Simulation summary

formula	space group	system	method	mean density of states in a window of roughly ±0.2 eV centred on E$_{F}$ [states/eV per atom]
ScPd$_{4}$As$_{2}$	#136	(001) surface, 10.0 Å thick	LDA	0.558
Hf2N	Pnnm	(010) surface, 8.2 Å film	optB88-vdW	0.863